First-principles data

gas-phase dissociative electron attachment e⁻ + LaHEt2 → LaHEt + C2H5⁻ by CCSD(T)//ωB97X-D3(BJ) (remark: not checked against measurements) → thermodynamic threshold energy at 0 K 2.90 eV
a free-standing (001) film of 4 cation layers cut from monoclinic (P21/c) HfO2, with 2 × (O replaced by 2 F) on each face per 26 Å² cell by r²SCAN+rVV10 (remark: not checked against measurements) → bulk-referenced out-of-plane strain between cation planes 1 and 2 (labeled from the surface, two-face average) 1.7 %, bulk-referenced out-of-plane strain between cation planes 2 and 3 (labeled from the surface, two-face average) 0.2 %
clean a-InGaZnO₄ surface, etch step CH2F2(g) → CH2F (on 1 O) + F (on 2 Zn) (CH2F2 breaking its C-F bond), 1.16 nm² supercell by HSE06-D3(BJ)//r²SCAN+rVV10 (remark: not checked against measurements; one patch of a glass that a learned potential made) → adsorption energy E_ads before reaction (negative = exothermic) -0.73 eV, E(product) − E(separated reactants) -1.65 eV
the gas-phase reaction GeMe3(NEtMe) → GeHMe3 + MeN=CHMe by transition-state theory on ωB97M(2)//PBE0-D3(BJ) (remark: not checked against measurements) → log10(k∞/s⁻¹) at 200 °C -21.9, log10(k∞/s⁻¹) at 300 °C -15.7, log10(k∞/s⁻¹) at 400 °C -11.3
Ge (Fd-3m), under a constant hydrostatic pressure of 8 GPa, in tension along [100], other stresses relaxed, stress and strain counted from the hydrostatic state by r²SCAN → true axial stress σ_t under 15% tensile strain 17.7 GPa, true axial stress σ_t under 17.5% tensile strain 19.7 GPa, true axial stress σ_t under 20% tensile strain 21.2 GPa
IrF_ads on iridium (111) by r²SCAN+rVV10//rev-vdW-DF2 (remark: the same calculation in rev-vdW-DF2 missed its lab check) → E_form (ref. Ir(s), HF(g), H₂(g)) 0.65 eV
gaseous TiEtCl3, name: trichloro(ethyl)titanium by ωB97M-V without VV10//ωB97X-D3(BJ) → permanent dipole moment (PDM) 2.11 D
skutterudite rhodium triphosphide by optB88-vdW//rev-vdW-DF2 (remark: not checked against measurements) → ΔG_f at T = 200 °C (harmonic, reference states: solid Rh, black P) -0.543 eV/atom, ΔG_f at T = 300 °C (harmonic, reference states: solid Rh, black P) -0.537 eV/atom, ΔG_f at T = 400 °C (harmonic, reference states: solid Rh, black P) -0.530 eV/atom
O loss from MoO₂* to form MoO* and O* on the Si-terminated (112) facet of tetragonal-phase MoSi₂ already carrying 16.9 Si adatoms per nm², 1.24 nm² surface supercell by harmonic transition-state theory on rev-vdW-DF2 (remark: this method missed its lab check on clean surfaces' barriers; the surface itself rearranges; the layer rearranges into a lower form than its reference; the layer has a lower arrangement that the search missed; the barrier may be far too high, as the path may not begin at the reactant's lowest pose; counts from the reactant's rearranged layer; no saddle was found on the path) → log10 of the forward rate coefficient in s⁻¹ at 200 °C -0.9, log10 of the forward rate coefficient in s⁻¹ at 300 °C 1.5, log10 of the forward rate coefficient in s⁻¹ at 400 °C 3.3, log10 of the reverse rate constant in s⁻¹ at 300 °C, per site at unit coverages 1.1
L12 ScGa₃ (Pm-3m), after r2SCAN structural relaxation by LAK + Boltzmann transport with a constant relaxation time (remark: the same calculation in r2SCAN missed its lab check on Hall coefficients for a constant mean free path) → ordinary Hall coefficient R_0 in the weak-field limit at 295 K (negative for electron-like carriers) -3.13 ×10⁻¹⁰ m³/C
zirconium rhenium silicide (ZrReSi) (P-62m), after r2SCAN structural relaxation by r²SCAN → G/A (ballistic) across (0001) 0.279 ×10¹⁵ S/m², G/A (ballistic) across (10-10) 0.132 ×10¹⁵ S/m², G/A (ballistic) across (11-20) 0.139 ×10¹⁵ S/m², G/A (ballistic) across (10-11) 0.262 ×10¹⁵ S/m²
Si(100)-(2×1), with one NH2 and one H on each dimer, and every NH2 on the same side of the row, reaction NH2* + aniline → NHPh* + NH3 (surface group's replacement), 1.18 nm² cell by r²SCAN+rVV10 (remark: its k-points omit Γ, so the gap may be too wide) → highest occupied level of the slab relative to the vacuum level before the reaction -4.53 eV, lowest unoccupied energy level of the starting slab with respect to vacuum -3.01 eV, E_HOMO − E_vac of the slab after the reaction step with any gaseous product removed -4.56 eV
wurtzite Al₀.₆₇Sc₀.₃₃N(0001) capacitor with short-circuited Al(111) electrodes, 8 cation planes thick, ordered alloy with zigzag chains of the rarer cation, fcc Al strained to fit the film, abrupt single-domain model, with 1/3 F added for each outermost cation at its top interface by LDA on r²SCAN+rVV10 geometries (remark: not checked against measurements; an electrode reconstructed) → ΔΦ_Bn (mean of top and bottom interfaces, up minus down polarization) -0.54 eV, net energy change on reversing the polarization from down to up -0.24 J/m^2
zinc blende GaN with Zn on 8.33% of the cation sites and Ta on 4.17% of the cation sites, stress-free, one quasi-random Ga42Zn4Ta2N48 cell by r²SCAN+rVV10 (remark: not checked against measurements) → total energy relative to the wurtzite structure 47.8 meV per formula unit
TaN (Fm-3m), randomly placed C atoms on N sites, 12.0 per 100 lattice sites, or 24% of the N sites by PBEsol (remark: the perfect host distorts too) → typical nearest-neighbour C–C separation 3.09 Å, typical nearest-neighbor distance from C to N 3.00 Å, typical nearest-neighbor distance from C to Ta 2.14 Å, typical nearest-neighbour N–N separation 2.93 Å, typical nearest-neighbor distance from N to Ta 2.18 Å, typical nearest-neighbour Ta–Ta separation 2.92 Å
gaseous methoxo(methyl)bis(methylcyclopentadienyl)zirconium (Zr(MeCp)2Me(OMe)), C atom (bonded to H, 2 C and Zr; C-C 1.41 to 1.42 Å, C-Zr 2.56 Å; one of 4 alike), molecule in vacuo by PBEsol ΔSCF on r²SCAN+rVV10 geometries (remark: its lab check passed, but lacked some of these elements) → C 1s ionization potential (IP, relative to vacuum, aligned to one experimental line) 289.84 eV, shift in C 1s core ionisation energy relative to carbon attached to 4 H in CH₄ gas -1.00 eV
clean molybdenum (110) surface, Mo(CO)6 adsorbed on a full inhibitor layer of isopropanol (bound by iPrOH → C3H7O* + ½ H2; 3.9 per nm²), 1.54 nm² surface unit cell by optB88-vdW//r²SCAN+rVV10 (remark: not checked against measurements) → energy of molecular adsorption, with negative values meaning bound -0.51 eV
zinc blende indium monophosphide (F-43m), substitutional Ta impurity at the In site, charge state 0, 2 unpaired spins, defect concentration 1e20 cm⁻³ by PBEsol (partly with r²SCAN force constants) + T-matrix and Boltzmann transport (remark: the same calculation in r2SCAN missed its lab check; leaves out scattering by the defect's spin or reorientation; from a small supercell, whose images affect the defect strongly) → defect contribution to the mean phonon scattering rate at 0.5 THz 0.040 ns⁻¹, defect contribution to the mean phonon scattering rate at 1 THz 0.96 ns⁻¹, defect contribution to the mean phonon scattering rate at 1.5 THz 14 ns⁻¹, defect contribution to the mean phonon scattering rate at 2 THz 27 ns⁻¹, defect contribution to the mean phonon scattering rate at 3 THz 3.5 ns⁻¹
SiF₄* dissociation to SiF₃* + F* on Ni-terminated δ-Ni₂Si(100) (cell axes ordered b < a < c) by rev-vdW-DF2 (remark: this method missed its lab check) → activation barrier relative to the adsorbed reactant 0.87 eV, TS energy vs. gas-phase reactant 0.61 eV
the reaction 6 Al(CH3CH(CH2)CH3)3(g) + Ti(N(CH3)2)2Cl2(g) → TiAl2(s) + 2 Al(CH3CH(CH2)CH3)2(N(CH3)2)(g) + 2 Al(CH3CH(CH2)CH3)2Cl(g) + 5 CH3CH(CH3)CH3(g) + 5 CH3C(CH2)CH3(g) by CCSD(T) with measured sublimation enthalpies and rev-vdW-DF2's formation energy of the solid → reaction enthalpy at 298 K -0.98 eV
C at the Mo/β-Si₃N₄ coincidence phase boundary, (110) plane of Mo against (0001) plane of β-Si₃N₄, substitution at the most open Mo site, coverage one solute per 1.05 nm², 15 and 2 surface cells matched, relative rotation 19.5°, Si₃N₄ strained 3.6% and 1.5% by r²SCAN (remark: not checked against measurements; an idealized interface, with no sites tried inside the Si3N4; the solute relaxes over 1 Å off that site) → ΔE_seg from a bulk Mo interstitial site (negative = attractive) -0.82 eV
Sc3SnC (Pm-3m) by r²SCAN + Boltzmann transport with electron-phonon scattering (remark: this method missed its lab check on Hall coefficients for a constant mean free path) → ordinary Hall coefficient R_0 in the weak-field limit at 295 K (negative for electron-like carriers) -4.04 ×10⁻¹⁰ m³/C, phonon-limited μ_H(295 K) 16 cm² V⁻¹ s⁻¹
He–Mn pair (neutral atoms, isolated), positive sign corresponds to δ+ on Mn, lowest electronic state obtained by scalar-relativistic r²SCAN → μ(R = 2 Å) -1.91 D, μ(R = 2.2 Å) -1.55 D, μ(R = 2.4 Å) -1.22 D, μ(R = 2.6 Å) -0.93 D, μ(R = 2.8 Å) -0.68 D, μ(R = 3 Å) -0.48 D
Sr-doped monoclinic ZrO₂ (P21/c) with Sr on 3.12% of cation sites and charge-compensating vacancies on 1.56% of O sites, in-plane lattice fixed to the polar phase's (111) plane at +3% biaxial strain, most stable orientation of this phase, one Zr₃₁SrO₆₃ special quasirandom structure by r²SCAN+rVV10 → average Born effective charge of Sr 2.69 e, average Born effective charge of Zr 5.29 e, average Born effective charge of O -2.64 e
N-vacancy defect near the interface between SiO₂ and GaN(1-100), 0.6 Å from interface 2 on the GaN side, at a site with 3 Ga and 1 Si nearest neighbours by TASK (remark: one site in one model; the defect moves or rebonds away from this site; includes a wider rearrangement of the stack; not converged with the cell's size; the same calculation in HSE06 missed its lab check) → effective electron correlation energy, U_eff, of the defect in charge state +2 -0.29 eV, effective electron correlation energy, U_eff, of the defect in charge state +1 1.56 eV
gas-phase formation of Ga(CH₃)₂I and SiH₂ICH₃ from Ga(CH₃)₃ and SiH₂I₂ via ligand exchange by CCSD(T)//ωB97X-D3(BJ) (remark: not checked against measurements) → enthalpy of reaction at 298 K -86.4 kJ/mol
a free-standing (001) film of 2 cation layers cut from polar orthorhombic (Pca21) Hf0.5Zr0.5O2, polar axis c, Hf and Zr in alternate planes, with 2 × (O replaced by 2 F) on each face per 26 Å² cell, faces named by its polarization as cut by HSE06 on r²SCAN+rVV10 geometries (remark: not checked against measurements; the film left that phase as it relaxed, and what it became depends on the search; the k-mesh can miss a band edge) → ionisation energy E_I on the P+ side 8.70 eV, IP (P⁻ surface) 8.70 eV, EA (positive polar face) 2.73 eV, electron affinity (negative polarization face) 2.73 eV, calculated VBM–CBM gap (counting any surface states) 5.98 eV
dehydrated a-SiO₂ (strained, exposed Si sites, 1.4 free OH nm⁻²), surface Si atom (bonded to 3 O, and to O of the adsorbate; 3.1 Å below the adsorbate-free surface's top heavy atom) beside reacted MeCHO (inserted into a surface Si-O bond), surface coverage 0.69 nm⁻² by r²SCAN+rVV10 (remark: one small patch, and a learned potential made the glass; the surface is metastable, as it has a lower form; other products may be lower) → d_min(Si–O) 1.62 Å, max. Si-O bond distance 1.63 Å, silicon–oxygen bond distance to the adsorbate 1.63 Å
C–Te pair (neutral atoms, isolated), lowest-lying state found, measured from the free-atom dissociation limit by scalar-relativistic MP2 (remark: not checked against measurements) → E_int at R = 1 Å 59.33 eV, E_int at R = 1.1 Å 36.16 eV, E_int at R = 1.2 Å 20.46 eV, E_int at R = 1.3 Å 10.06 eV, E_int at R = 1.4 Å 3.372 eV, E_int at R = 1.5 Å -0.777 eV
amorphous In-Ga-Zn oxide (In:Ga:Zn = 4:2:3), In atom (bonded to 5 O; 3.60 Å from the defect) at interstitial H (charge +1; as a hydroxyl; nearest metals Zn at 2.2 Å, Zn at 2.6 Å, In at 2.6 Å, In at 2.7 Å and In at 2.8 Å) by r²SCAN (remark: such values missed their lab check, which had only other elements; a learned potential made the glass) → ¹¹⁵In quadrupolar coupling constant C_Q -157 MHz, η_Q 0.55
tetragonal (P42/nmc) Hf0.5Zr0.5O2 with Gd on 3.12% of the cation sites, Sc on 3.12% of the cation sites and compensating vacancies on 1.56% of the O sites, stress-free, one quasi-random Hf15Zr15GdScO63 cell by r²SCAN (remark: not checked against measurements; the tetragonal cell is distorted, and is tetragonal only on average) → tr(ε_∞)/3 4.80
4-layer stack of H-MoTe2 in AbA CaC AcA CaC stacking, site letters run upward through the stack, cations lowercase and anions uppercase by r²SCAN+rVV10 → lattice constant set equal to that of the freestanding monolayer 3.536 Å